First-principles data

formula  symmetry  case  functional  calculated widest gap near the Fermi level [eV]  calculated gap between filled and empty levels [eV]
Pb7HgTe8  Pmmm  neutral vacant Pb site (site 4 of 4), periodic cell with 32 atoms  revTPSS  0.261  0.000
BaCdOSe  P63mc  Cd-site Cu, sublattice concentration 1/8  PBEsol  1.197  0.000